First-principles data

1. ordered Ta0.5Nb0.5SbO5 in Pm: DFT (PBEsol) lattice constant a 6.751 Å, lattice constant b 3.824 Å, c 7.752 Å, ρ 5.860 g/cc, ⟨dNN⟩ 1.930 Å, ∠(a, c) of the conventional cell 106.4 °
2. PtNiGeSi in Pm: DFT (PBE) lattice constant a 5.471 Å, lattice constant b 3.554 Å, c 5.992 Å, ρ 10.11 g/cc, ⟨dNN⟩ 2.383 Å, ∠(a, c) of the conventional cell 90.24 °
3. B1 CrN: DFT-LDA (remark: not the ground state) ΘD (elastic) 691.1 K
4. ordered BiSbSe0.5Te2.5 in R3m, -0.75% isotropic strain within the (0001) plane: PBE+D3(BJ) E(ε) − E(0) 0.801 meV/atom, mean in-plane normal stress in the tension-positive convention -0.543 GPa
5. FeTi2S2Se2 in C2/m: DFT (PBEsol) D(E) averaged from about 0.2 eV below to about 0.2 eV above EF 0.557 states/eV per atom
6. Sc4InN5 in R-3m: MACE-MPA-0 (machine-learned potential) V/N 11.8 Å3/atom
7. Bi2S2Te in I4_1md: PET-MAD-S 1.6 (machine-learned potential) (remark: without LO-TO splitting) highest optical phonon frequency at Γ 313 1/cm
8. RbAuO2 in Cmcm, constrained to the CsAuO2 lattice: DFT (PBE) calculated smallest direct gap 1.764 eV
9. Pb4C3Ge in P3m1: DFT-LDA D(E) averaged from about 0.2 eV below to about 0.2 eV above EF 0.299 states/eV per atom
10. hcp Ir in P63/mmc, at 20 GPa: WC (remark: doubtful) mean magnitude of the group velocity on the Fermi surface 5.667 10⁵ m/s
11. Hg2MgSTe2 in Imm2: DFT (PBEsol) formation energy -0.43 eV per atom
12. Ga3AlAsSb3 in P3m1: DFT-LDA D(E) averaged from about 0.2 eV below to about 0.2 eV above EF 0.043 states/eV per atom